TiSnSe₄, 2D form, under an in-plane biaxial strain of -1% by LDA+SOC -> mean density of states in a window of roughly ±0.2 eV centred on E_F 0.212 states/eV per atom
Pd₂GeSi (space group P2₁/m), with the lattice vectors of Ni₂GeSi by SCAN -> mean density of states in a window of roughly ±0.2 eV centred on E_F 0.173 states/eV per atom